DFT results

r2SCAN+U gives LiTlCoF6 (P42nm) a mean Bader charge (Li) of 0.93 e, a mean Bader charge (Tl) of 1.95 e, a mean Bader charge (Co) of 1.56 e and a mean Bader charge (F) of -0.74 e.

r²SCAN predicts that Y2NiPdGa4 (Amm2, No. 38) has a mean Bader charge (Y) of 1.66 e, a mean Bader charge (Ni) of -0.80 e, a mean Bader charge (Pd) of -1.23 e and a mean Bader charge (Ga) of -0.32 e.